[DFT-PBEsol] magnesium difluoride (MgF2) (space group P4_2/mnm), rutile-type structure, uniaxial tension along [110], other stresses relaxed (remark: not checked against measurements; in r2SCAN an instability sets in before the peak): engineering tensile strain at peak stress = 15 %
[hybrid DFT (HSE06)] vacancy of Pt beside an adatom of H in free-standing monolayer 1T-PtSe2 (remark: depends on the cell's size; an unsure charge correction; such values missed their lab check): (2+/+) charge transition level above the VBM = -0.42 eV, (2+/+) charge transition level below the CBM = 2.40 eV, ε(+2/+1) vs. vacuum = -6.56 eV
[hybrid DFT (HSE06)] dangling bond on a Si atom bonded to three N, with F added, near the interface of Si3N4 on the polar orientations of Al0.25Ga0.75N, a-Si3N4/Al0.25Ga0.75N(000-1) N-face, interface 2, 1.0 Å into the a-Si3N4 (remark: one site in one model; the site was built around H, so may be tight; a lower structure may be missing; not checked against measurements): dissociation energy for release of a free F atom, defect charge q = 0 in both initial and final states = 6.58 eV, fluorine binding energy referenced to the free atom (Fermi energy at the Al0.25Ga0.75N valence-band maximum, positive if favourable) = 4.46 eV, F removal energy referenced to the free atom at EF = (Ec + Ev)/2 of Al0.25Ga0.75N (positive if bound) = 5.21 eV, binding energy relative to an isolated F atom with the Fermi level at the conduction band minimum of Al0.25Ga0.75N (positive = bound) = 6.31 eV
[DD-RSH-CAM] hexagonal germanium oxide, Li replacing Ge (LiGe) (remark: the host's gap may be too wide): (2-/3-) charge transition level above the VBM = 6.79 eV, (2-/3-) charge transition level below the CBM = 1.59 eV
[RPBE on r2SCAN geometries] ditantalum carbide (Ta2C) (space group P-3m1), Ir impurity, chemical potentials bounded by the elemental phases or spontaneous vacancy formation, competing compounds not considered (remark: the same calculation in r2SCAN missed its lab check; this route is in doubt): activation energy for Ta-vacancy-mediated diffusion at equilibrium under Ta-rich conditions, referenced to the most stable site = 7.16 eV, Q (V_Ta mechanism, equilibrium, C-rich, from the most stable site) = 6.17 eV
[rev-vdW-DF2 on r2SCAN+rVV10 geometries] amorphous Si36O75H6 cell representing SiO2 with one OH per six silicon atoms, reaction Si-O + H2S → Si-SH + H-O of one molecule with one Si-O bond, breaking one 1.63 Å bond, chosen for its low saddle-point energy, between an attacked Si with 4 O ligands and a leaving O linking 2 Si at an angle of 136° (remark: not checked against measurements; the glass is a bond-switching model): E(pre-reaction complex) − E(empty glass) − E(free molecule) = -0.33 eV
[HSE06-D3//r2SCAN+rVV10] H2 adsorbate on F-modified α-cristobalite SiO2(101) (F: 4.9 nm⁻²), associative (non-dissociative) adsorption at 0.61 nm⁻² (remark: not checked against measurements): adsorption energy, negative when adsorption is favourable = -0.08 eV
[detailed balance with unit sticking on RPBE//rev-vdW-DF2] atomic F adsorbate/Rh(100) system (remark: the same calculation in rev-vdW-DF2 missed its lab check on binding energies): log₁₀ of the desorption rate coefficient in s⁻¹ at 200 °C = -22.6, log₁₀ of the desorption rate coefficient in s⁻¹ at 300 °C = -16.2, log₁₀ of the desorption rate coefficient in s⁻¹ at 400 °C = -11.7